RPBE gives a Ni3CoGe8(221) slab (Pm-3m) (spin polarization neglected) a surface formation energy of 0.68 J/m^2.
DFT (PBEsol) predicts that Ba3Ga3N5 (C2/c) has a B0 of 84 GPa.
HSE06+D3 predicts that Ga2InN3 (Cmc21) has a calculated energy gap of 2.33 eV.
r2SCAN+rVV10 gives a ScSb15Br48(22-1) slab (Cm) a surface formation energy of 0.18 J/m^2.
DFT (r2SCAN) predicts that Cu2CaSi (P21/c) has a ρ of 4.89 g cm⁻³, a decomposition energy (negative if stable) of 33 meV atom⁻¹, an E_coh of 3.95 eV per atom and a N(EF) of 0.21 per eV per atom.
r2SCAN+U predicts that Ni2Ge3O8 (C2/m) has a calculated Eg^dir of 3.07 eV and a calculated Eg (with SOC) of 3.07 eV.
Experiment gives ZrO2 (phase not stated) a formation enthalpy of -1090 kJ/mol (298 K). hybrid DFT (HSE06) predicts that ZrO2 (Pca21) has a ΔEf of -3.58 eV per atom.
DFT (r2SCAN) predicts that VFeAs2 (Pbcn) (no spin) has a cell volume per atom of 14.2 Å³/atom.
DFT (r2SCAN) predicts that SrMgO2 (Pnma) has a B0 of 111 GPa.
DFT (r2SCAN) predicts that ZnCdTe2 (P-4m2) has a cell volume per atom of 31.8 Å³/atom.
DFT (r2SCAN) gives a Gd4CaO7(01-1) slab (P-1) a valence band maximum below the vacuum level of 5.64 eV.
DFT (r2SCAN) predicts that an Al3Ta2Hf2(11-23) slab (P6/mmm) has a surface formation energy of 2.44 J/m^2.